Calculated properties

| Crystal | Case | Method | Remark | ¹⁷O QCC (C_Q) [MHz] |
|---|---|---|---|---|
| a-InGaZnO4 model prepared by cooling at 3 K/ps | O atom (bonded to 2 Ga and 1 Zn; 3.12 Å from the defect) at an O vacancy (charge 0; the missing O was bonded to 3 In and 1 Zn; nearest metals Zn at 1.7 Å, In at 1.8 Å, In at 2.6 Å, In at 3.1 Å and In at 3.3 Å) | HSE06 on r²SCAN geometries | such values missed their lab check; a learned potential made the glass | 3.08 |